r2SCAN + T-matrix and Boltzmann transport gives N_O in bixbyite indium oxide (neutral, 1 unpaired electron, 1e20 defects/cm³) (remark: this method missed its lab check; leaves out scattering by the defect's spin or reorientation) a lattice thermal conductivity at 300 K with a boundary scattering length of 20 nm of 3.69 W/mK, a lattice thermal conductivity at 300 K with a boundary scattering length of 100 nm of 6.09 W/mK and a lattice thermal conductivity at 300 K with a boundary scattering length of 1000 nm of 10.1 W/mK.
HSE06 (partly with r2SCAN force constants) + T-matrix and Boltzmann transport gives Pb_Al in alpha-alumina [No. 167] (charge +1, no free-carrier scattering, 1e20 defects/cm³, averaged over directions) (remark: the same calculation in r2SCAN missed its lab check on dopants that give free carriers; the defect's scattering is probably a little low; may not be converged in the phonon mesh) a lattice thermal conductivity at 300 K with a boundary scattering length of 20 nm of 10.6 W/mK, a lattice thermal conductivity at 300 K with a boundary scattering length of 100 nm of 15.6 W/mK and a lattice thermal conductivity at 300 K with a boundary scattering length of 1000 nm of 20.8 W/mK.
r2SCAN + T-matrix and Boltzmann transport predicts that H_i in zinc-blende indium phosphide (charge +1, no free-carrier scattering, 1e20 defects/cm³) (remark: this method missed its lab check on dopants that give free carriers; the defect's scattering is probably a little low; rough, as an atom is too loosely held to be harmonic) has a κ_lat at 300 K with defect-induced IFC changes alone (defect mass set to zero) of 21.5 W/mK.
HSE06 (partly with r2SCAN force constants) + T-matrix and Boltzmann transport predicts that Y_Ga in alpha-gallium oxide [No. 167] (neutral, 1e20 defects/cm³, averaged over directions) (remark: the same calculation in r2SCAN missed its lab check) has a phonon thermal conductivity at 300 K with the defect's mass mismatch but unchanged force constants of 14.6 W/mK and a κ_lat at 300 K with the defect modeled as a pure force-constant perturbation of 13.4 W/mK.
HSE06 (partly with r2SCAN force constants) + T-matrix and Boltzmann transport gives W on Si's site in 4H-SiC [P63mc] (4H polytype, quasi-cubic (k) Si site, charge +2, no free-carrier scattering, 1e20 defects/cm³, averaged over directions) (remark: the same calculation in r2SCAN missed its lab check on dopants that give free carriers; the defect's scattering is probably a little low; from a small supercell, whose images affect the defect strongly) a lattice thermal conductivity at 300 K with a boundary scattering length of 20 nm of 24.7 W/mK, a lattice thermal conductivity at 300 K with a boundary scattering length of 100 nm of 49.2 W/mK and a lattice thermal conductivity at 300 K with a boundary scattering length of 1000 nm of 72.6 W/mK.
r2SCAN + T-matrix and Boltzmann transport predicts that Mn_Al in wurtzite aluminum nitride (charge +2, 2 unpaired electrons, no free-carrier scattering, 1e20 defects/cm³, averaged over directions) (remark: this method missed its lab check on dopants that give free carriers; the defect's scattering is probably a little low; leaves out scattering by the defect's spin or reorientation) has a κ_lat at 300 K with the defect modeled as a pure force-constant perturbation of 253 W/mK.
HSE06 (partly with r2SCAN force constants) + T-matrix and Boltzmann transport gives Cr_B in c-boron phosphide (neutral, 3 unpaired electrons, 1e20 defects/cm³) (remark: the same calculation in r2SCAN missed its lab check; leaves out scattering by the defect's spin or reorientation; rough, as its electronic state depends on the k-points; rough, as an atom is too loosely held to be harmonic) a phonon thermal conductivity at 300 K with the defect's mass mismatch but unchanged force constants of 233 W/mK and a κ_lat at 300 K with the defect modeled as a pure force-constant perturbation of 89.9 W/mK.
PBEsol (partly with r2SCAN force constants) + T-matrix and Boltzmann transport gives Co on Al's site in zinc-blende AlP [F-43m] (charge -1, 3 unpaired electrons, no free-carrier scattering) (remark: the same calculation in r2SCAN missed its lab check on dopants that give free carriers; the defect's scattering is probably a little low; leaves out scattering by the defect's spin or reorientation) a phononic thermal conductivity at 300 K with 1 × 10¹⁷ defects per cubic centimeter of 82.6 W/mK, a κph (T = 300 K, n_def = 1 × 10¹⁸ cm⁻³) of 82.2 W/mK, a κL at 300 K with 1 × 10¹⁹ defects/cm³ of 78.8 W/mK, a phonon thermal conductivity at 300 K and a defect density of 1 × 10²⁰ cm⁻³ of 59.3 W/mK and a lattice thermal conductivity at 300 K for a defect concentration of 1 × 10²¹ cm⁻³ of 26.8 W/mK.
PBEsol (partly with r2SCAN force constants) + T-matrix and Boltzmann transport predicts that B_Si in zinc-blende Ge0.5Si0.5 (ordered model, charge -1, no free-carrier scattering, 1e20 defects/cm³) (remark: the same calculation in r2SCAN missed its lab check on dopants that give free carriers; the real, disordered material conducts heat much less well) has a lattice thermal conductivity at 300 K with a boundary scattering length of 20 nm of 8.37 W/mK, a lattice thermal conductivity at 300 K with a boundary scattering length of 100 nm of 19.8 W/mK and a lattice thermal conductivity at 300 K with a boundary scattering length of 1000 nm of 45.1 W/mK.
PBEsol (partly with r2SCAN force constants) + T-matrix and Boltzmann transport predicts that Si on Ga's site in ZnInGaO4 [R3m] (ordered model, charge +1, no free-carrier scattering, 1e20 defects/cm³, averaged over directions) (remark: the same calculation in r2SCAN missed its lab check on dopants that give free carriers; the defect's scattering is probably a little low; the real, disordered material conducts heat much less well) has a κ_lat at 300 K with the defect modeled as a pure force-constant perturbation of 22.3 W/mK.
r2SCAN + T-matrix and Boltzmann transport gives Bi on Ga's site in wurtzite GaN [P63mc] (neutral, 1e20 defects/cm³, averaged over directions) (remark: this method missed its lab check) a phonon thermal conductivity at 300 K with the defect's mass mismatch but unchanged force constants of 105 W/mK and a κ_lat at 300 K with the defect modeled as a pure force-constant perturbation of 105 W/mK.
HSE06 (partly with r2SCAN force constants) + T-matrix and Boltzmann transport gives Co_i in diamond (carbon) (charge -1, no free-carrier scattering, 1e20 defects/cm³) (remark: the same calculation in r2SCAN missed its lab check on dopants that give free carriers; from a small supercell, whose images affect the defect strongly) a lattice thermal conductivity at 300 K with a boundary scattering length of 20 nm of 57.2 W/mK, a lattice thermal conductivity at 300 K with a boundary scattering length of 100 nm of 133 W/mK and a lattice thermal conductivity at 300 K with a boundary scattering length of 1000 nm of 217 W/mK.
r2SCAN + T-matrix and Boltzmann transport predicts that Cr_i in diamond cubic silicon (charge +1, 5 unpaired electrons, no free-carrier scattering) (remark: this method missed its lab check on dopants that give free carriers; leaves out scattering by the defect's spin or reorientation) has a phononic thermal conductivity at 300 K with 1 × 10¹⁷ defects per cubic centimeter of 164 W/mK, a κph (T = 300 K, n_def = 1 × 10¹⁸ cm⁻³) of 161 W/mK, a κL at 300 K with 1 × 10¹⁹ defects/cm³ of 141 W/mK, a phonon thermal conductivity at 300 K and a defect density of 1 × 10²⁰ cm⁻³ of 86.8 W/mK and a lattice thermal conductivity at 300 K for a defect concentration of 1 × 10²¹ cm⁻³ of 35.7 W/mK.
HSE06 (partly with r2SCAN force constants) + T-matrix and Boltzmann transport gives Fe on Hf's site in monoclinic HfO2 [P21/c] (charge -1, 5 unpaired electrons, no free-carrier scattering, 1e20 defects/cm³, averaged over directions) (remark: the same calculation in r2SCAN missed its lab check on dopants that give free carriers; leaves out scattering by the defect's spin or reorientation; the host's anharmonic force constants fit less well than usual) a phonon thermal conductivity at 300 K with the defect's mass mismatch but unchanged force constants of 12.4 W/mK.
r2SCAN + T-matrix and Boltzmann transport gives Ge_As in cubic indium arsenide [No. 216] (charge -1, no free-carrier scattering, 1e20 defects/cm³) (remark: this method missed its lab check on dopants that give free carriers; the change in the bonds probably reaches beyond the atoms calculated; the host's gap nearly or wholly closes in this functional) a phonon thermal conductivity at 300 K with the defect's mass mismatch but unchanged force constants of 24.2 W/mK.
r2SCAN + T-matrix and Boltzmann transport predicts that Pd on Ga's site in zinc-blende GaAs [F-43m] (charge -1, no free-carrier scattering) (remark: this method missed its lab check on dopants that give free carriers; the defect's scattering is probably a little low; rough, as its electronic state depends on the k-points; rough, as an atom is too loosely held to be harmonic; sensitive to a small gap between the defect's levels) has a phononic thermal conductivity at 300 K with 1 × 10¹⁷ defects per cubic centimeter of 42.4 W/mK, a κph (T = 300 K, n_def = 1 × 10¹⁸ cm⁻³) of 41.3 W/mK, a κL at 300 K with 1 × 10¹⁹ defects/cm³ of 34.8 W/mK, a phonon thermal conductivity at 300 K and a defect density of 1 × 10²⁰ cm⁻³ of 19.0 W/mK and a lattice thermal conductivity at 300 K for a defect concentration of 1 × 10²¹ cm⁻³ of 6.93 W/mK.
HSE06 (partly with r2SCAN force constants) + T-matrix and Boltzmann transport gives Na_Si in beta-silicon nitride (charge -3, no free-carrier scattering, 1e20 defects/cm³) (remark: the same calculation in r2SCAN missed its lab check on dopants that give free carriers; the defect's scattering is probably a little low; this method makes the pure crystal's conductivity far too high) a lattice thermal conductivity perpendicular to the c axis at 300 K of 51.8 W/mK and a κL ∥ c at 300 K of 91.6 W/mK.
HSE06 (partly with r2SCAN force constants) + T-matrix and Boltzmann transport gives C_Sb in B3 aluminum antimonide (charge -1, no free-carrier scattering, 1e20 defects/cm³) (remark: the same calculation in r2SCAN missed its lab check on dopants that give free carriers; the defect's scattering is probably a little low) a κ_lat at 300 K with the defect modeled as a pure force-constant perturbation of 32.9 W/mK.
r2SCAN + T-matrix and Boltzmann transport gives interstitial N in MgO [Fm-3m] (charge -1, no free-carrier scattering) (remark: this method missed its lab check on dopants that give free carriers; the defect's scattering is probably a little low; rough, as an atom is too loosely held to be harmonic) a phononic thermal conductivity at 300 K with 1 × 10¹⁷ defects per cubic centimeter of 53.7 W/mK, a κph (T = 300 K, n_def = 1 × 10¹⁸ cm⁻³) of 53.2 W/mK, a κL at 300 K with 1 × 10¹⁹ defects/cm³ of 49.9 W/mK, a phonon thermal conductivity at 300 K and a defect density of 1 × 10²⁰ cm⁻³ of 35.1 W/mK and a lattice thermal conductivity at 300 K for a defect concentration of 1 × 10²¹ cm⁻³ of 12.4 W/mK.
r2SCAN + T-matrix and Boltzmann transport predicts that P_Al in zinc-blende aluminum arsenide [No. 216] (neutral, 1e20 defects/cm³) (remark: this method missed its lab check) has a lattice thermal conductivity at 300 K with a boundary scattering length of 20 nm of 6.58 W/mK, a lattice thermal conductivity at 300 K with a boundary scattering length of 100 nm of 12.3 W/mK and a lattice thermal conductivity at 300 K with a boundary scattering length of 1000 nm of 18.5 W/mK.
r2SCAN + T-matrix and Boltzmann transport gives Sb_B in c-boron nitride (charge +1, 1 unpaired electron, no free-carrier scattering, 1e20 defects/cm³) (remark: this method missed its lab check on dopants that give free carriers; leaves out scattering by the defect's spin or reorientation) a phonon thermal conductivity at 300 K with the defect's mass mismatch but unchanged force constants of 328 W/mK.
PBEsol (partly with r2SCAN force constants) + T-matrix and Boltzmann transport predicts that S_O in rutile germanium dioxide [No. 136] (neutral, 1e20 defects/cm³, averaged over directions) (remark: the same calculation in r2SCAN missed its lab check) has a lattice thermal conductivity at 300 K with a boundary scattering length of 20 nm of 12.0 W/mK, a lattice thermal conductivity at 300 K with a boundary scattering length of 100 nm of 20.2 W/mK and a lattice thermal conductivity at 300 K with a boundary scattering length of 1000 nm of 29.6 W/mK.
r2SCAN + T-matrix and Boltzmann transport gives N_O in B4 zinc oxide (charge -1, no free-carrier scattering, averaged over directions) (remark: this method missed its lab check on dopants that give free carriers; the defect's scattering is probably a little low) a phononic thermal conductivity at 300 K with 1 × 10¹⁷ defects per cubic centimeter of 48.1 W/mK, a κph (T = 300 K, n_def = 1 × 10¹⁸ cm⁻³) of 48.1 W/mK, a κL at 300 K with 1 × 10¹⁹ defects/cm³ of 47.8 W/mK, a phonon thermal conductivity at 300 K and a defect density of 1 × 10²⁰ cm⁻³ of 45.3 W/mK and a lattice thermal conductivity at 300 K for a defect concentration of 1 × 10²¹ cm⁻³ of 33.0 W/mK.
PBEsol (partly with r2SCAN force constants) + T-matrix and Boltzmann transport gives Al_Zr in monoclinic zirconia (charge -1, no free-carrier scattering, 1e20 defects/cm³, axes a < b < c) (remark: the same calculation in r2SCAN missed its lab check on dopants that give free carriers; the defect's scattering is probably a little low; the host's anharmonic force constants fit less well than usual) a κph (∥ a, 300 K) of 9.25 W/mK, a lattice thermal conductivity along the b axis at 300 K of 10.9 W/mK and a κ_lat normal to the ab plane at 300 K of 8.30 W/mK.